Computed values

PBE gives ordered Hf0.5Zr0.5O2(010) in #7 (15.0 Å thick film) a calculated bandgap energy of 3.54 eV.
r2SCAN gives AuCuSb2(10-10) in #164 (3.7 Å thick film) a calculated bandgap energy of 0.00 eV.
rSCAN predicts that the (010) surface of monoclinic HfO2 in P21/c (10.3 Å film) (remark: doubtful: it includes the strain energy of another functional's geometry) has a specific surface energy of 2.95 J m-2.
r2SCAN predicts that molybdenum substituting for tantalum (site 1 of 3) in ordered Ta0.75Nb0.25NO in #8 (site fraction 1/12) (remark: doubtful: differences from other cells or methods may come from unequal k-meshes, smearings or other settings) has a highest spin magnetic moment among all atomic sites of 0.426 Bohr magnetons.